Calculated properties

Formula & Symmetry & Case & Theory & Remark & Voronoi spin population of the atom [electrons] \\
\hline
monoclinic ZrO2 & P21/c & vanadium (V, which isn't a vacancy) on Zr's site, charge +2, spin 1/2, about C1 symmetry, nucleus: V with 6 O at 1.71 to 2.35 Å, part of the defect, 2.86 Å from the atom with the most spin & r2SCAN on HSE06 geometries & a lower, rearranged state exists & -0.015 \\
monoclinic hafnium(IV) oxide & - & Nb$_{\mathrm{Hf}}$-N$_{\mathrm{i}}$ complex, charge +1, spin 1/2, about C1 symmetry, nucleus: Hf with 6 O at 2.03 to 2.24 Å and 1 N at 2.21 Å, 2.21 Å from the atom with the most spin & DD-PBE0 on HSE06 geometries & this charge is never the stable one & 0.002 \\